[PBEsol+SOC] Pb₂SSe in P4/mmm, biaxially strained by +2.4% in the (110) plane: volume = 28.1 Å³/atom